Calculated properties

Within hybrid DFT (HSE06), the silicon–tin complex (Si(i)–Sn(Si)) in diamond cubic Si (charge +1, spin 1/2, about Cs symmetry, nucleus: Si with 3 Si at 2.33 to 2.34 Å and 1 Sn at 2.53 Å, 4.7 Å from the atom with the most spin) (remark: this charge is never the stable one) is found to have an atomic spin population (Voronoi partitioning) of 0.018 electrons, a PAW-sphere s spin population of the atom of 0.004 electrons and a PAW-sphere p spin population of the atom of 0.006 electrons.